DFT results

| Compound | Space group | System | Theory | Remark | Result |
|---|---|---|---|---|---|
| Ga3AsP2 | Cmc2_1 | - | PET-OMat-S (machine-learned potential) | - | cell volume per atom 21.8 Å3/atom |
| Zr2TiSnS8 | C2/m | neutral S vacancy (next to 1 Sn and 2 Zr), 24-atom cell | r2SCAN0 | - | calculated maximum bandgap in the neighbourhood of the Fermi energy 1.985 eV; calculated E_gap (HOMO-LUMO) 1.985 eV |
| BiTeCl | P6_3mc | Sb substituting for Te (Sb_{Te}), ε_biaxial = +4.5%, strain plane (0001) in the ordered-cell basis, Sb doping level 25% | LDA (VWN) | doubtful | total spin moment ms of the cell 0.224 μ_B; maximum atom-resolved spin moment 0.067 μ_B |
| Ta2TiVC4 | C2/m | - | PET-OMAD-S (machine-learned potential) | - | G_Hill 166.1 GPa; E_VRH 416.6 GPa; Voigt-Reuss-Hill Poisson ratio ν_VRH 0.254; longitudinal acoustic velocity (polycrystalline average) 6.959 km/s; transverse elastic wave velocity in the polycrystal 3.995 km/s; Debye temperature ΘD from the average sound velocity 610.2 K |
| β-Si3N4 | - | Sb substituting for Si (Sb_{Si}), 1 out of 12 | GGA-PBE | doubtful | total spin moment ms of the cell 0.333 μ_B; maximum atom-resolved spin moment 0.091 μ_B |
| Hf3ZrC3N | R3m | B substituting for C (B_{C}) (site 3 of 3), 1 out of 12 | GGA-PBEsol | - | lattice constant a 3.260 angstrom; unit-cell edge length c 31.87 angstrom; mean distance between the dopant and its 6 nearest neighbours 2.319 angstrom; change in average atomic volume 0.641 % |
| BaCo2As2(101) slab | I4/mmm | 3.7 Å slab | GGA-PBEsol | - | density of states within about 0.2 eV of the Fermi energy 1.054 states/eV per atom; spin polarization P close to the Fermi level -60.47 %; maximum atom-resolved spin moment 0.838 μ_B |
| ThPt2Si2(100) slab | P4/nmm | 4.3 Å slab | GGA-PBEsol | - | density of states within about 0.2 eV of the Fermi energy 0.675 states/eV per atom |
| Rb4MoSe2S2 | Cmm2 | - | GGA-PBEsol | doubtful: it includes the strain energy of another functional's geometry | E_mix (ref. Rb4MoS4 and Rb4MoSe4, both P-43m) 0.485 meV/atom |
| B2 NiAl | Pm-3m | (101) surface, 12.2 Å film | GGA-PBEsol | - | surface energy 1.81 J m⁻² |
| Sn4S7Te | R3m | neutral Sn self-interstitial (Sn_{i}), pure-element reservoirs, 24-atom supercell | DFT-LDA | doubtful: it includes the strain energy of another functional's geometry | formation enthalpy -0.41 eV |
| MnPO4 | Cmcm | - | MACE-MPA-0 (machine-learned potential) | - | cell volume per atom 11.6 Å3/atom |
| InGa2AlO6 | R3 | Sn substituting for Ga (site 2 of 2), 1 in 8 | GGA-PBE | doubtful | substitution energy 2.34 eV |
| SnGeSe2 | Pmc21 | sheet, 2 layers | HSE06@PBE | doubtful | ionization potential (IP) 4.41 eV |
| hexagonal antiperovskite Ba3NSb | P63/mmc | (11-20) surface, 15.2 Å film | RPBE | - | calculated direct gap Eg,dir 0.810 eV |
| Ba6HfTiO10 | I-42m | - | PBE+U | doubtful | electron band mass 1.47 m_0 |